H diffusion along the (10-11)[1-210] symmetric tilt grain boundary in hcp Ru / DFT-PBEsol (remark: the same calculation in r2SCAN missed its lab check) / energy difference between substitutional H and the most stable state of H there: 1.74 eV / interstitial hydrogen energy relative to the most stable hydrogen state there: 0.00 eV
H migration in bulk Rh / RPBE (remark: the same calculation in r2SCAN missed its lab check) / energy difference between substitutional H and the most stable state of H there: 1.29 eV / interstitial hydrogen energy relative to the most stable hydrogen state there: 0.00 eV